| formula | symmetry | functional | result |
|---|---|---|---|
| Ti5TaIn4 | P4/mmm | DFT (r2SCAN) | Ti–Ta nearest-neighbor distance 2.92 Å; smallest indium–indium separation d_min 2.97 Å; smallest titanium–titanium separation d_min 2.97 Å |
| Hf2Zn2In | Cmmm | DFT (r2SCAN) | smallest zinc–zinc separation d_min 2.50 Å; Zn–In nearest-neighbor distance 2.74 Å; Hf–Zn nearest-neighbor distance 2.85 Å |
| RbUBr4 | C2/c | r2SCAN+U | U–Br nearest-neighbor distance 3.03 Å; Rb–Br nearest-neighbor distance 3.53 Å |
| LaYZnAl | F-43m | DFT (r2SCAN) | La–Al nearest-neighbor distance 3.20 Å; La–Zn nearest-neighbor distance 3.20 Å; Y–Zn nearest-neighbor distance 3.20 Å |